DFT results

Task: estimate the r2SCAN molecular dynamics result for one impact of a neutral 50 eV Ar atom on Si(100)-(2×1):Br with one Br per dimer Si atom (incident at 30° from the normal, on a line that passes 1.79 Å from Br 2.1 Å above the top and 1.40 Å from Si at the top, slab at 0 K, depths below the host's highest atom, negative above it) (remark: one trajectory, not a mean).
Answer: kinetic energy of the target slab 0.8 fs into the simulation 0.00 eV, kinetic energy of the target slab 5 fs into the simulation 0.00 eV, kinetic energy of the target slab 9.2 fs into the simulation 0.00 eV, kinetic energy of the target slab 13.4 fs into the simulation 0.02 eV, kinetic energy of the target slab 17.7 fs into the simulation 0.19 eV and kinetic energy of the target slab 22.2 fs into the simulation 0.95 eV